Simulation summary

r2SCAN run on La2Ru2Al (space group Immm), (100) surface, 8.0 Å film finished: calculated band-gap energy = 0.0 eV